Computed values

| formula | symmetry | method | result |
|---|---|---|---|
| Y₂Fe₁₂P₇ | P6̄ | r²SCAN | distance between the nearest iron and phosphorus atoms 2.19 Å; distance between the nearest yttrium and phosphorus atoms 2.84 Å |
| SrGa₂Bi | P2₁/m | r²SCAN+rVV10 | electron occupation of the 4s subshell per gallium atom 1.2; centre of gravity of the occupied Ga 4s states with respect to the Fermi energy -6.23 eV; electron occupation of the 4p subshell per gallium atom 2.2; electron occupation of the 6s subshell per bismuth atom 1.8; centre of gravity of the occupied Bi 6s states with respect to the Fermi energy -10.53 eV; electron occupation of the 6p subshell per bismuth atom 3.8 |
| Rb₂LiGdBr₆ | Fm3̄m | r²SCAN+rVV10 shifted to the HSE06 gap | direct optical absorption onset E_onset at 10 μm⁻¹ 6.31 eV; 589 nm absorption coefficient due to k-conserving transitions 0.00 per μm; theoretical maximum power conversion efficiency of a 0.5 μm thick solar cell from direct absorption 0.0 % |
| LiBaPrO₃ | P2₁/m | r²SCAN | formation energy per atom -2.88 eV per atom |